Calculated properties

## monoclinic VO(AsO<sub>4</sub>) [P2<sub>1</sub>/c]
r2SCAN+rVV10 results
calculated band gap: 2.7 eV

## CoIn3 [P42/mnm], (111) surface, slab: large
RPBE results
remark: relaxed again to a volume 9% larger than its try's
adsorption energy of H by RPBE: -0.36 eV
adsorption energy of CH3 by RPBE: 0.64 eV
adsorption energy of H less that of CH3 by RPBE: -1.00 eV